GGA-PBEsol gives a hexagonal ZrMoN$_{2}$(11$\bar{2}$0) slab in P$\bar{6}$m2 (7.5 Å slab) a ⟨d$_{NN}$⟩ of 2.095 Å, a slab thickness between the outermost nuclei of 6.088 Å and a minimum nearest-neighbour distance of 2.012 Å.

GGA-PBEsol gives lead replacing indium (Pb$_{\mathrm{In}}$) (next to 3 In and 11 Li) in trigonal Li$_{5}$In$_{4}$ in P$\bar{3}$m1 (substitution level 1/16) a density of states within about 0.4 eV of the Fermi energy of 0.171 states/eV per atom.

r2SCANh gives tetragonal HfZrTi$_{2}$O$_{8}$ in I$\bar{4}$ a calculated largest spacing between adjacent energy levels near the Fermi level of 4.513 eV and a calculated electronic gap between occupied and empty levels of 4.513 eV.

GGA-PBE predicts that the (11-20) surface of InAlPSb in P3m1 (4.3 Å film) has a surface energy σ of 0.26 J/m².